{"compound": "HfScZn2(110) slab", "space_group": "Fm-3m, no. 225", "system": "9.3-Å-thick slab", "method": "PET-OMAD-S (machine-learned potential)", "surface energy σ [J m-2]": 1.6}
{"compound": "Cr4Mo5", "space_group": "I4/mmm, no. 139", "system": "neutral vacancy on the chromium sublattice, supercell of 27 atoms, under chromium-rich conditions", "method": "PBEsol", "remark": "doubtful", "defect formation enthalpy ΔH_f [eV]": 2.9}
{"compound": "CuO2Rb", "space_group": "C2/c, no. 15", "method": "vdW-DF3-opt2", "calculated maximum gap around the Fermi energy [eV]": 0.998, "calculated energy separation between the highest filled and lowest empty states [eV]": 0.998}
{"compound": "Ag3InZn3", "space_group": "P63/m, no. 176", "system": "neutral antisite zinc on the silver sublattice, vs. pure elements, 28 atoms/cell", "method": "PBEsol", "defect formation enthalpy ΔH_f [eV]": 0.3}
{"compound": "CdMg2Se5Zn2(11-20) slab", "space_group": "R3m, no. 160", "system": "4.1-Å-thick slab", "method": "HSE06", "calculated band gap [eV]": 3.2}
{"compound": "Co2PtNi", "space_group": "I4/mmm", "system": "(100) surface, 5.4 Å film", "method": "r2SCAN", "surface energy σ [J m-2]": 2.3}
{"compound": "Y6Zn5Al", "space_group": "Cmmm", "method": "r2SCAN", "density of states within about 0.4 eV of the Fermi energy [states/eV per atom]": 0.728}
{"compound": "TaTi5C4Si2", "space_group": "P-3m1", "system": "W substituting for Ti (site 1 of 3), 1 in 20", "method": "PBEsol", "substitutional energy [eV]": 1.2}
{"compound": "Ge3RuSr(11-20) slab", "space_group": "P63/mmc, no. 194", "system": "6.1-Å-thick slab", "method": "PBEsol", "density of states within about 0.4 eV of the Fermi energy [states/eV per atom]": 0.447}
{"compound": "Al3Ir2Mn(110) slab", "space_group": "P4/mmm, no. 123", "system": "8.3-Å-thick slab", "method": "r2SCAN", "density of states within about 0.2 eV of the Fermi energy [states/eV per atom]": 0.452, "near-E_F spin polarization [%]": -17.04, "maximum atom-resolved spin moment [μ_B]": 4.147}
{"compound": "ordered CdS0.25Se0.75", "space_group": "Amm2, no. 38", "method": "r2SCAN", "unit-cell edge length a [Å]": 4.295, "lattice constant b [Å]": 8.593, "lattice constant c [Å]": 12.14, "density [g/cm^3]": 5.324, "mean NN distance [Å]": 2.604, "average distance from Cd to its 4 nearest neighbors [Å]": 2.631}
{"compound": "TaBSe", "space_group": "R-3m", "system": "neutral Ta interstitial, 24-atom cell, from the pure elements", "method": "r2SCAN+D3(BJ)", "defect formation enthalpy ΔH_f [eV]": 3.5}
{"compound": "O4PbZr", "space_group": "C2/c, no. 15", "system": "hydrogen incorporated on the oxygen sublattice, 1 out of 16", "method": "HSE06", "calculated maximum gap around the Fermi energy [eV]": 1.830, "calculated energy separation between the highest filled and lowest empty states [eV]": 0.000}
{"compound": "AsGaIn2P2", "space_group": "Cm, no. 8", "system": "neutral vacancy on the indium sublattice (site 4 of 4), cell size N_atoms = 36", "method": "PBEsol", "remark": "doubtful", "net spin magnetisation per cell [μ_B]": 0.333, "maximum atom-resolved spin moment [μ_B]": 0.102}
{"compound": "As2Ta", "space_group": "C2/m, no. 12", "system": "neutral vacancy on the arsenic sublattice (6-fold site), supercell of 36 atoms, under tantalum-rich conditions", "method": "PET-OMat-S+D3(BJ) (machine-learned potential)", "defect formation enthalpy ΔH_f [eV]": 2.0}
{"compound": "Cu2LaO4Y(11-20) slab", "space_group": "P-3m1, no. 164", "system": "7.3-Å-thick slab", "method": "vdW-DF3-opt2", "calculated band gap [eV]": 1.9}